Simulation summary

We ran WC on the (112̄0) rhombohedral TiTa₂Ru₄Al surface (space group R3̄m) (4.3 Å film) (remark: doubtful: it includes the strain energy of another functional's geometry) and found that its surface energy is 2.7 J m⁻².

We ran LDA on the (001) surface of Ta3Al (space group Cmcm) (9.3 Å film) (remark: doubtful: it includes the strain energy of another functional's geometry) and found that its surface energy is 2.5 J m⁻².

We ran r²SCAN on the (112̄0) hexagonal VPdS₂ surface (space group P6̄m2) (6.1 Å film) and found that its surface energy is 1.1 J m⁻².

When the (11-20) surface of PtAgBi6 (space group R-3) (7.0 Å film) is calculated with HSE06 (remark: doubtful: it includes the strain energy of another functional's geometry), the surface energy is 0.3 J m⁻².

When the (001) monoclinic TaW₂ surface (space group C2/m) (18.2 Å film) is calculated with PBEsol, the surface energy is 3.7 J m⁻².

When the (100) orthorhombic Hf₃NiGe₂ surface (space group Pnma) (15.9 Å film) is calculated with HSEsol (remark: doubtful: it includes the strain energy of another functional's geometry), the surface energy is 2.1 J m⁻².

When the (112̄0) trigonal BaZrPd₂Sb₂ surface (space group P3̄m1) (4.6 Å film) is calculated with HSE06 (remark: doubtful: it includes the strain energy of another functional's geometry), the surface energy is 0.9 J m⁻².

When the (112̄0) rhombohedral YZnAsO surface (space group R3̄m) (3.9 Å film) is calculated with r²SCAN, the surface energy is 0.8 J m⁻².

We ran HSE06 on the (100) tetragonal LaIrGeN surface (space group P4/nmm) (10.1 Å film) (remark: doubtful: it includes the strain energy of another functional's geometry) and found that its surface energy is 1.4 J m⁻².

When the (100) surface of InBi (space group P4/nmm) (12.2 Å film) is calculated with PBEsol, the surface energy is 0.5 J m⁻².

When the (110) tetragonal Mg₃Ir₂Ag surface (space group P4/mmm) (4.5 Å film) is calculated with MS-PBEl (remark: doubtful: it includes the strain energy of another functional's geometry), the surface energy is 1.3 J m⁻².

When the (010) monoclinic Cd₂P₃I surface (space group C2/c) (4.6 Å film) is calculated with optB86b-vdW (remark: doubtful: it includes the strain energy of another functional's geometry), the surface energy is 0.8 J m⁻².